Simulation summary

crystal, symmetry, case, theory, remark, work function [eV], measured
rhombohedral In2CN, #166, "(11-20) slab, 8.4 Å film", DFT-PBE, -, 4.49, -
orthorhombic WMo2, #69, "(100) slab, 7.8 Å film", DFT-PBEsol, -, 4.16, -
β-cobalt, -, "(110) slab, 8.6 Å film", DFT-PBEsol, -, 4.56, "Co (fcc, Fm-3m): work function 5 eV"
Cu3Au-type Pd3Sn, -, "(111) slab, 9.2 Å film", DFT-PBEsol, -, 4.84, -
cubic CrSi (chromium monosilicide), #198, "(001) slab, 4.5 Å film", DFT-r2SCAN, -, 4.65, CrSi (P213): work function 3.47 eV (298 K)
monoclinic BaZrFe4P4, #12, "(010) slab, 3.8 Å film", DFT-PBEsol, doubtful, 3.49, -
tetragonal Zn2BVAs4, #82, "(100) slab, 13.4 Å film", DFT-PBEsol, -, 4.67, -
hexagonal LaCu2, #191, "(11-20) slab, 6.4 Å film", PBE+D4, -, 3.31, -
monoclinic HfTa4C5 (tetratantalum hafnium pentacarbide), #12, "(100) slab, 13.7 Å film", DFT-r2SCAN, -, 4.48, -
rhombohedral ScInN2, #166, "(11-20) slab, 4.9 Å film", DFT-r2SCAN, -, 4.24, -
orthorhombic Cu2InAl3, #42, "(110) slab, 6.5 Å film", DFT-PBE, -, 4.21, -
rhombohedral Si2CGe, #160, "(11-20) slab, 8.4 Å film", DFT-PBEsol, -, 4.44, -